- adsorbate-free Si(100) with buckled Si-Si dimers in a p(2×2) arrangement, C atom (in C6H16NSi; bonded to 3 H and C; one of 4 alike) of reacted SiH3(NiPr2) (split into C6H16NSi (on Si) and H (on Si)), surface coverage 0.85 nm⁻²: r²SCAN ΔSCF on r²SCAN+rVV10 geometries (remark: its lab check passed, but had no case like this; other products may be lower) C 1s BE (vs. E_vac of the adsorbate-free surface, one-point calibration to experiment) 290.52 eV
- a-HfO₂ with a surface OH coverage of 6.7 per nm², reaction [C5H9O2]* + Hf(NMe2)4 → NMe2* + [C5H9O2]Hf(NMe2)3* (Hf(NMe2)4 = tetrakis(dimethylamido)hafnium) at a full inhibitor layer of pivalic acid (bound by tBuCOOH + OH* → C5H9O2* + H2O; 3.3 per nm²), 1.19 nm² periodic slab, gas held at 10 Pa: transition-state theory on rev-vdW-DF2//r²SCAN+rVV10 (remark: not checked against measurements; a chelated product may be lower; a higher saddle may lie on the way; a product has no bond to the surface, and might desorb; an unconfirmed saddle; one patch of a glass that a learned potential made; the product can fall back, so it assumes a further step that takes 1 s; with estimated vibrations) log10 of the site-normalized net reaction rate in s⁻¹ at 150 °C, with competing channels neglected -28.7, log10 of the site-normalized net reaction rate in s⁻¹ at 250 °C, with competing channels neglected -25.9, log10 of the site-normalized net reaction rate in s⁻¹ at 350 °C, with competing channels neglected -25.0
- low-density non-crystalline InGaZnO₄ (mass density 5.24 g/cm³), Ga atom (bonded to 4 O at 1.85 to 1.94 Å), defect-free, melt-quenched sample 2: LAK on r²SCAN geometries (remark: such values missed their lab check; a learned potential made the glass) ⁷¹Ga quadrupole coupling constant (C_Q) 17.6 MHz
- Sb on free-standing graphene with an O_4 divacancy (O substituting rim carbons): RPBE on r²SCAN+rVV10 geometries (remark: the same calculation in r2SCAN+rVV10 missed its lab check) E_bind at the most favourable binding site, free-atom reference, positive when bound -0.12 eV, E_TS (through-sheet penetration, free atom = 0) 2.15 eV, most favourable site energy, adatom on the perfect sheet taken as zero 0.03 eV, transition-state energy for passing through the sheet, relative to an adatom on the pristine sheet 2.06 eV
- amorphous SiO2 with 1.4 free OH per nm², ligand transfer O* + SF4 → O-SF3* + F*, which hands F to a top Si atom (originally bonded to 4 O), 1.45 nm² cell: r²SCAN+rVV10 (remark: one patch of a glass that a learned potential made; the site is in a strained three-membered ring; the surface is metastable, as it has a lower form) ZPVE correction to the activation barrier from the adsorbed state 0.02 eV, ZPE correction to the transition-state energy (vs. separated reactants) 0.04 eV, zero-point energy contribution to the adsorption energy prior to reaction 0.02 eV
- oxygen vacancy near the interface of silicon (001) with HfO₂, 2.7 Å into the amorphous HfO₂ film, measured from interface 1 (top (001) surface of Si in contact with HfO₂), site with 3-fold coordination to Hf: TASK (remark: one site in one model; shallow levels aren't counted; a nearby site is lower; a lower state of another sort isn't counted; a lower structure may be missing) stable charge state throughout the Si band gap 2 e
- adsorbed CH₃C(O)O on Ru(0001): rev-vdW-DF2 net charge of the adsorbed species by Bader analysis -0.56 e, work-function difference between the surface with and without the adsorbate, one adsorbate per 1.02 nm² -0.63 eV, harmonic ν_max of the adsorbate 3073 cm-1
- GaN (wurtzite), Ge content 6.25% of cation sites, compensating cation vacancies 2.08% of cation sites, zero external stress, random alloy modelled by one Ga₄₄Ge₃N₄₈ SQS: DFT (LDA) (remark: not checked against measurements) electromechanical coupling coefficient k_t² 1.8 %